Calculated properties

At the r²SCAN level, ordered Zr0.5Ti0.5Mn2 [C2/m] shows a formation enthalpy of -0.14 eV/atom. At the r²SCAN level, Sc12Cu5Sn [Immm] shows a formation enthalpy of -0.26 eV/atom. According to r²SCAN+rVV10, Nb4WSe10 [Cmcm] has a formation enthalpy of -0.92 eV/atom. According to r²SCAN, ZnGa10O16 [R3m] has a formation enthalpy of -2.03 eV/atom. At the r²SCAN level, hexagonal LiCdBO3 shows a formation enthalpy of -2.15 eV/atom. At the r²SCAN level, BaAl2Ge2 [P-3m1] shows a formation enthalpy of -0.48 eV/atom. At the r²SCAN level, Sr23Hf4SnO32 [Cmmm] shows a formation enthalpy of -3.10 eV/atom. At the r²SCAN level, DyNi47Cu16 [I4/mmm] shows a formation enthalpy of 0.06 eV/atom. At the optB86b-vdW level, NaZr3Te6 [P-31m] shows a formation enthalpy of -0.92 eV/atom. At the HSE level, Tl2TiGe3O9 [P6_3/m] shows a formation enthalpy of -1.82 eV/atom. According to r²SCAN, Bi3InS6 [R3m] has a formation enthalpy of -0.48 eV/atom. According to r²SCAN, Ag8Cd15Al8TaO32 [I-4] has a formation enthalpy of -1.67 eV/atom.